* NaCa2ScSb2N6 in C2/m: HSE computed Eg^dir 2.98 eV, computed band gap with SOC 2.98 eV
* (221)-oriented Fe3Pt surface in Pm-3n: r2SCAN+rVV10 surface energy 2.67 J/m^2
* MgZr8Al2Pb4N4 in Pm: GGA-PBEsol E_f -0.96 eV per atom
* FeCo2Si3 in P2_12_12_1: r²SCAN volume 10.8 A^3/atom
* Co2MoO4(TeO3) in R3: r2SCAN+U+rVV10 E_f -1.48 eV per atom
* Ba10CuB5N12 in Imma: r2SCAN+rVV10 E_f -1.11 eV per atom
* RbSc2Hf2N5 in R-3m: r²SCAN surface energy weighted by Wulff facet area fractions 0.91 J/m^2, largest {hkl} Wulff area fraction 57 %, flatness of the equilibrium crystal shape 2.17, elongation of the Wulff shape 1, Wulff crystal sphericity 0.76, formation energy of a 5-nanometer particle -1.688 eV per atom
* Mn2AlC in P-3m1: r²SCAN density ρ 5.40 g/cm³, E_coh 4.49 eV per atom, DOS at EF 0.391 per eV per atom
* Si20S39 in P1: DD-RSH-CAM computed VBM–CBM gap 3.77 eV
* LiHoTe2 in I4_1/amd: r²SCAN volume 28.6 A^3/atom
* Au2SiTe3 in Cc: HSE computed Eg^dir 1.55 eV, computed band gap with SOC 1.46 eV, density ρ 7.59 g/cm³, energy above the convex hull of competing phases 45 meV atom⁻¹
* Nd2LuPt2 in R-3: r²SCAN elastic shear modulus 16 GPa, Young's modulus 45 GPa
* Pd2Al in I4/mmm: r²SCAN magnetization M 0.00 Bohr magnetons per atom
* ordered Sc0.2Ga0.8N in R3m: r²SCAN E_f -0.85 eV per atom
* BaBi2O4 in C2/c: r2SCAN+U volume 21.9 A^3/atom
* (10-1)-oriented Mn2Fe7Si3 surface in P-1: r²SCAN surface energy 2.00 J/m^2